Simulation summary

formula & system & theory & ΔQ in the one-dimensional configuration coordinate diagram (-1/-2) [amu^½ Å] & maximum ionic displacement between the -1 and -2 charge states [Å] \\
\hline
beta-Si3N4 & Ag dopant on a Si site, net spin 2 μB at charge -1 and 1 μB at charge -2 & HISS & 1.45 & 0.10 \\